Crystal, Symmetry, System, Theory, Remark, Result
monoclinic zirconia, P2₁/c, "substitutional As on the O site, charge +2, spin 1/2, on the O site with 3 Zr at a mean 2.09 Å, about C1 symmetry, nucleus: O with 1 As at 1.90 Å and 3 Zr at 2.21 to 2.24 Å, 1.9 Å from the atom with the most spin", HSE06, this charge is never the stable one, integrated p spin density inside the atomic PAW sphere 0.040 electrons
reaction SiHClI(g) + e⁻ → SiClI⁻(g) + H(g), -, -, PBE0-D3(BJ)//ωB97X-D3(BJ), not checked against measurements, thermodynamic threshold energy at 0 K 0.50 eV
single Ir atom on unsupported 1H-phase MoTe₂ monolayer with one substitutional O at an upper-face Te site, -, -, RPBE on r²SCAN+rVV10 geometries, not checked against measurements; may not be converged, penetration barrier through the sheet from the most stable site 1.28 eV
amorphous In-Ga oxide (In:Ga = 1:1), -, "O atom (bonded to 2 In and 1 Ga; 3.61 Å from the defect) at interstitial H (charge -1; as a hydroxyl; nearest metals Ga at 2.4 Å, Ga at 2.4 Å, Ga at 2.6 Å, In at 2.9 Å and In at 3.1 Å)", HSE06 on r²SCAN geometries, "such values missed their lab check; a learned potential made the glass; it may ionize in a larger cell; metals trap two of the electrons, and in HSE06 such forms are almost never as stable as charge +1; includes a lasting rearrangement of the glass; the sign means little, as η is near 1", ¹⁷O QCC (C_Q) 6.00 MHz
ruthenium (Ru), P6₃/mmc, "complex formed by two interstitial nitrogen atoms, 96-site cell, pair separation 2.58 Å, 3 common host neighbours, 6 Ru neighbours for each N", PBEsol on rescaled r²SCAN geometries, not checked against measurements, binding energy Eb (positive values indicate an attractive interaction) -0.323 eV
copper (Cu), Fm3̄m, "isolated 1.24 nm thick (111) slab, 6 monolayers, 300 K, transport along [101̄]", PBEsol on rescaled r²SCAN geometries, not checked against measurements, Sharvin conductance per width GSh/W at a Fermi-level offset of -0.2 eV 18.9 G₀/nm; Sharvin conductance per width GSh/W at a Fermi-level offset of -0.1 eV 19.1 G₀/nm; Sharvin conductance per width GSh/W at a Fermi-level offset of +0.1 eV 19.8 G₀/nm; Sharvin conductance per width GSh/W at a Fermi-level offset of +0.2 eV 20.1 G₀/nm
gas-phase reaction [NbF5]2 → 2 NbF5, -, -, a collision-limit estimate on CCSD(T)//PBE0-D3(BJ), not checked against measurements, "log10(k∞,max/s⁻¹) at 200 °C 7.0; log10(k∞,max/s⁻¹) at 300 °C 9.0; log10(k∞,max/s⁻¹) at 400 °C 10.3"
ZnInGaO4, R3m, "Er on Zn's site, with the pure elements as reservoirs", r²SCAN with HSE06 band edges, the guest's 4f shell is frozen; not checked against measurements, defect formation energy with EF halfway between the VBM and CBM -5.43 eV; thermodynamically stable charge state at EF = E_VBM + Eg/2 1 e
gas-phase dissociative electron attachment e⁻ + C6F5 → C6F4 (SMILES Fc1c#cc(F)c(F)c1F) + F⁻, -, parent molecule: pentafluorophenyl radical, r²SCAN-D4//ωB97X-D3(BJ), not checked against measurements, thermodynamic threshold energy at 0 K 0.85 eV
"N vacancy near the Si₃N₄/GaN interface, polar faces of GaN", -, "3.3 Å into the GaN from interface 2, the N face, (000-1), of GaN against Si3N4, total charge +2, reaction: H in the N vacancy → the vacancy + H on a nearby anion", r²SCAN + harmonic transition-state theory, "one path at one site in one model; a higher saddle may be missing; more than one step, with one saddle converged; only H's modes are counted; no tunnelling; not checked against measurements", "kf,H/kf,D at 125 °C 0.4; kf,H/kf,D at 400 °C 0.7; KIE (kH/kD) of the reverse reaction at 125 °C 1.4; KIE (kH/kD) of the reverse reaction at 400 °C 1.4"
the gas-phase dissociative ionization e⁻ + CoBr(CO) → CoBr + CO⁺ + 2 e⁻, -, -, r²SCAN-D4//ωB97X-D3(BJ), not checked against measurements; the double hybrid and the other functionals disagree, thermodynamic threshold energy at 0 K 16.10 eV
the reaction CH3CH2OH* → CH2CH2OH* + H* on Mo(110) precovered with 5.3 Br per nm², -, 1.12 nm² cell, rev-vdW-DF2, this method missed its lab check on clean surfaces' barriers, "ΔEa,app (covered − clean), with gas-phase reference states 0.51 eV"
baddeleyite-type hafnium oxide, -, "F in an interstitial position neighboring substitutional N on the O site, charge -1, spin 1/2, on the O site with 3 Hf at a mean 2.08 Å, about C1 symmetry, nucleus: Hf with 6 O at 2.04 to 2.27 Å and 1 N at 2.15 Å, 2.15 Å from the atom with the most spin", HSE06, this charge is never the stable one; the isotropic part lacks core polarization, ¹⁷⁷Hf isotropic hyperfine parameter a_iso -18.4 MHz; b(¹⁷⁷Hf) in A∥ = a + 2b -0.60 MHz
"loss of one H atom from adsorbed CH₃C(CH)O to the surface, forming CH₃C(C)O* and H*, on Al-terminated RuAl(100)", -, -, harmonic transition-state theory on r²SCAN+rVV10//rev-vdW-DF2, the same calculation in rev-vdW-DF2 missed its lab check on barriers; a much lower path may exist, log₁₀ of the forward rate constant kf (s⁻¹) at 200 °C -0.9; log₁₀ of the forward rate constant kf (s⁻¹) at 300 °C 1.5; log₁₀ of the forward rate constant kf (s⁻¹) at 400 °C 3.1; base-10 logarithm of the per-site reverse rate constant in s⁻¹ at 300 °C and unit coverages 3.8
α-alumina, R3̄c, "H in an interstitial position neighboring substitutional Ca on the Al site, charge +1, C1 symmetry, local vibrational mode: the highest of 3, mainly a stretch of O-H", HSE06 at r²SCAN's lattice, "rough, as the stretch pulls hard on its neighbours", vibrational frequency in the harmonic approximation 3256 1/cm
ordered InAs₀.₂₅P₀.₇₅, P4̄3m, "substitutional O on the P site, ordered alloy, at the chemical-potential limit that minimizes the defect formation energy, μ_O = -3.3 eV and μ_P = -0.7 eV referenced to the elements", r²SCAN+rVV10 with HSE06 band edges, not checked against measurements, defect formation energy of the +1 charge state for EF at the valence band edge 1.01 eV; defect formation energy of the 0 charge state for EF at the valence band edge 1.95 eV; defect formation energy of the -1 charge state for EF at the valence band edge 3.02 eV; defect formation energy with EF halfway between the VBM and CBM 1.59 eV
perovskite-type LaScO₃, -, "(001) layer biaxially strained by +2%, P21/m space group", DD-PBE0 on r²SCAN+rVV10 geometries, not checked against measurements, calculated energy gap 6.01 eV
SiO₂ on 4H-SiC(0001) and (000-1), -, Si atom (bonded to 3 O at 1.62 to 1.65 Å; 1.4 Å from the defect's centre; 3.1 Å into the amorphous SiO2 from the interface at the C face (000-1) of 4H-SiC) at an O vacancy (charge 0; 3.8 Å into the amorphous SiO2 from the interface at the C face (000-1) of 4H-SiC) in a stack, HSE06 ΔSCF, atoms' shifts narrowly missed their lab check; one small model of the interface; the frozen core made Si's shifts 12% too large in test molecules, Si 2p CLS vs. the same atom with the defect absent -0.65 eV
gas-phase formation of MoO(SiCl₃)Cl₃ and SiCl₄ from MoOCl₄ and Si₂Cl₆ by silylation, -, -, ωB97M-V//ωB97X-D3(BJ), -, "transmission coefficient κ (Eckart tunneling, highest TS, 100 °C) 1; transmission coefficient κ (Eckart tunneling, highest TS, 200 °C) 1; transmission coefficient κ (Eckart tunneling, highest TS, 300 °C) 1; transmission coefficient κ (Eckart tunneling, highest TS, 400 °C) 1"
PtAl2, Fm-3m, "H trapped at a vacancy of Pt, H next to 2 Al, including the vacancy's formation, H taken from H2 gas, removed Pt referred to the pure element", r²SCAN, not checked against measurements, solution energy E_sol excluding zero-point energy 3.91 eV; ZPE-corrected solution energy 3.93 eV
reaction AlH(iPr-amd)* → AlH* + iPr-amd* on Co(0001), -, "iPr-amd: N,N'-diisopropylacetamidinate", harmonic transition-state theory on rev-vdW-DF2, this method missed its lab check on barriers, log₁₀ of the forward rate constant kf (s⁻¹) at 200 °C 7.9; log₁₀ of the forward rate constant kf (s⁻¹) at 300 °C 8.8; log₁₀ of the forward rate constant kf (s⁻¹) at 400 °C 9.4; base-10 logarithm of the per-site reverse rate constant in s⁻¹ at 300 °C and unit coverages 7.1
a-SiO₂ with an OH site density of 4.1 sites/nm², -, "reaction O-H* + SiH(NMe2)3 → O-SiH(NMe2)2* + HNMe2 (SiH(NMe2)3 = tris(dimethylamino)silane) at a full inhibitor layer of (dimethylamino)trimethylsilane (bound by SiMe3(NMe2) + H* → SiC3H9* + C2H7N; 2.8 per nm²), less one molecule per cell,, lateral cell area 1.45 nm², under 10 Pa of gas", transition-state theory on rev-vdW-DF2//r²SCAN+rVV10, not checked against measurements; a higher saddle may lie on the way; an unconfirmed saddle; one patch of a glass that a learned potential made; the by-product is still bonded; the slab has a lower form; with estimated vibrations, log10 of the reverse rate constant in s⁻¹ at 250 °C 8.3
Mg-substituted wurtzite ZnO (41.7% cation-site substitution), -, "no applied stress, one SQS realization with cell contents Zn₂₈Mg₂₀O₄₈", GGA-PBEsol, the same calculation in r2SCAN+rVV10 missed its lab check, ion-clamped dielectric constant perpendicular to c 3.92; optical dielectric constant along the c-axis 4.00
c-silicon, -, "substitutional Te neighboring substitutional B, charge 0, Cs but nearly C3v symmetry, local vibrational mode: the highest of 2", HSE06 at r²SCAN's lattice, -, vibrational wavenumber in the harmonic approximation using a cell with 64 sites and a single k point 670 1/cm